Simulation summary

cubic ScHf6N8 (Fm-3m), (100) surface by the study of adsorption in HSE06 (starting from r²SCAN's structures) -> energy of hydrogen adsorption with the Heyd–Scuseria–Ernzerhof (HSE06) functional -0.62 eV
monoclinic Ag14Hg7RuSi6O28 (C2) by r2SCAN -> density 7.40 g/cc, E_coh 3.91 eV/atom, total DOS at the Fermi energy 0.05 per eV per atom
cubic B7AsO12 (P2_13) by r2SCAN -> net magnetic moment μ 0.0 μB per atom
orthorhombic Ba2MnO3 (Pnma) by r2SCAN -> net magnetic moment μ 0.0 μB per atom
triclinic BePdCl6 (P1) by HSE06 -> theoretical E_gap 2.2 eV
triclinic K2SbAsF10 (P-1) by HSE06 -> theoretical direct band gap 5.05 eV, theoretical band gap with SOC 5.05 eV
hexagonal Zn3BN3 (P6_3/m) by DD-r²SCANH with spin-orbit coupling -> theoretical E_gap 2.7 eV
Ir2Ga (Pmm2), no spin by r2SCAN -> average volume per atom 14 Å³/atom